Computed values

Q: What does DFT (r2SCAN) give for HfNi$_{9}$Ge$_{2}$ (P4/mmm, No. 123)?
A: The electrons per atom (filled shells, Ge 4p) is 3.1 and the band centre from the Fermi level (filled shells, Ge 4p) is -4.92 eV.

Task: estimate the DFT (r2SCAN) result for HoPt (Pnma, No. 62) (remark: metallic, and in good metals electrons carry most of the heat).
Answer: electronic thermal conductivity by Wiedemann Franz at 300 K 36 W/(m K), bulk over shear modulus 3.16, longitudinal sound speed 3.44 km/s, transverse sound speed 1.62 km/s, mean sound speed 1.83 km/s, Debye temperature 196 K and minimum lattice thermal conductivity 0.48 W/(m K)